Computed values

Crystal & Symmetry & System & Functional & Remark & Specific surface energy [J m⁻²] \\
\hline
Cr$_{2}$CuO$_{4}$(110) surface & I4$_{1}$/amd & - & r2SCAN+U & - & 1.51 \\
Bi$_{16}$O$_{40}$PbS$_{7}$(001) surface & P1 & - & r2SCAN & perhaps lowered by a distortion & 0.37 \\
Y2Bi2O7 & P21 & (001) surface & r2SCAN & - & 0.73 \\
CoMn$_{3}$Ru$_{9}$(01-2) surface & P1 & - & r2SCAN & - & 2.53 \\
CsTlO2 & P63/mmc & (11-23) surface & r2SCAN & - & 0.30 \\
VCr2B4 & Immm & (015) surface & r2SCAN & - & 2.85 \\
InNaTe$_{2}$(310) surface & I4/mcm & - & r2SCAN+rVV10 & - & 0.38 \\
Ge$_{4}$Nb$_{5}$(111) surface & Pnma & - & r2SCAN & - & 1.54 \\
Na4HgO3 & C2/c & (10-1) surface & r2SCAN & - & 0.47 \\
Ge$_{3}$PtTm$_{4}$(112) surface & Pmm2 & - & r2SCAN & - & 1.24 \\
Ca$_{2}$Ga$_{3}$Pd(31-2) surface & Cm & - & r2SCAN & - & 0.95 \\
Nb4Ni5Sn5 & I-4 & (001) surface, no spin & r2SCAN & may be polar & 1.98 \\
AlHf$_{3}$N$_{4}$(110) surface & Pm-3m & - & r2SCAN+rVV10 & - & 1.40 \\
pyrite-type ZnSe2 & Pa-3 & (201) surface & r2SCAN & - & 0.34 \\
N$_{2}$O$_{5}$S$_{3}$(120) surface & P2$_{1}$/c & - & r2SCAN+rVV10 & - & 0.17 \\
AgKSn$_{3}$(103) surface & I4mm & - & r2SCAN+rVV10 & - & 0.58 \\
Cu$_{4}$Te$_{4}$Ti(213) surface & I-42m & - & r2SCAN & may be polar & 0.48 \\
Cr3Si-type Mo$_{3}$Sn(210) surface & - & - & PBEsol & - & 2.49 \\
Hf$_{2}$N(210) surface & P4$_{2}$/mnm & - & r2SCAN+rVV10 & - & 2.45 \\
LaPdIn2 & Cmcm & (130) surface & LDA & - & 1.07 \\
GdNi4B & P6/mmm & (10-11) surface & r2SCAN & - & 2.09 \\
Cd$_{3}$Hg$_{8}$RuTe$_{12}$(110) surface & P1 & - & r2SCAN & - & 0.21 \\
Fe4Rh3 & R-3m & (11-20) surface & r2SCAN & - & 2.10 \\
PbMg15Te8S8 & C2 & (10-1) surface & r2SCAN & - & 0.63 \\
Ca$_{2}$O$_{7}$Ta$_{2}$(011) surface & Imma & - & r2SCAN & - & 1.42 \\
Cu3Au4Al & I4/mmm & (116) surface & r2SCAN & - & 1.20 \\
2H-MoSe$_{2}$(0001) surface & - & - & r2SCAN+rVV10 & - & 0.19 \\
Ir$_{2}$SbSn(10-10) surface & P-6m2 & - & r2SCAN+rVV10 & - & 1.53 \\
GaRhY(100) surface & Pnma & - & r2SCAN & - & 1.46 \\
Li2IrGa & F-43m & (111) surface & r2SCAN & - & 0.95 \\
GeMg$_{2}$O$_{4}$(001) surface & Imma & - & r2SCAN & - & 1.17 \\
PtB & R-3m & (10-17) surface & r2SCAN & - & 1.85 \\